orthorhombic VMoSi2Ge2 in No. 39
functional: HSE
compression modulus: 191 GPa

SrIr4Zn8 in C2/m, neutral Ir vacancy, 26-atom cell
functional: HSE
DOS near E_F (about ±0.4 eV): 0.275 states/eV per atom

BiAlO3 in Pcca, (001) surface, 14.7 Å film
functional: HSE
computed band gap E_g: 2.97 eV

monoclinic Y6ZnTe3S2 in No. 12, phosphorus on the tellurium site (site 1 of 2), 1 of 9 replaced
functional: r²SCAN
energy of substitution: -0.29 eV